Calculated properties

According to r2SCAN+rVV10, orthorhombic Gd₇Ni₂Te₂ in Imm2 has a shear modulus of 28 GPa and a Young's modulus of 73 GPa.